crystal, space group, functional, result
Zn2ScY6, "C2/m, #12", r²SCAN, magnitude of e²qQ/h at the Zn site 2.27 MHz; highest zero-field quadrupole resonance frequency of the Zn nuclei 0.599 MHz
NbZrSc14, "Amm2, #38", r²SCAN, magnitude of e²qQ/h at the Nb site 55.4 MHz; highest zero-field quadrupole resonance frequency of the Nb nuclei 9.23 MHz
ZnCaO2, "Pnma, #62", r²SCAN, magnitude of e²qQ/h at the Zn site 17.7 MHz; highest zero-field quadrupole resonance frequency of the Zn nuclei 4.87 MHz
CoScGe, "Pnma, #62", r²SCAN, magnitude of e²qQ/h at the Co site 54.6 MHz; highest zero-field quadrupole resonance frequency of the Co nuclei 11.1 MHz; electric field gradient (EFG) Vzz at germanium nuclei 4.69 ×10²¹ V/m²; germanium electric field gradient (EFG) asymmetry parameter 0.87; magnitude of e²qQ/h at the Ge site 22.2 MHz; highest zero-field quadrupole resonance frequency of the Ge nuclei 3.47 MHz